Simulation summary

## Ag3Au (Cmmm), on the lattice of Ag3In
PBEsol results
remark: doubtful
mean magnitude of the group velocity on the Fermi surface: 12.81 10⁵ m/s

## HgGeNP (P-6m2, no. 187), on the lattice of HgSiNP
rev-vdW-DF2 results
remark: doubtful
mean magnitude of the group velocity on the Fermi surface: 2.731 10⁵ m/s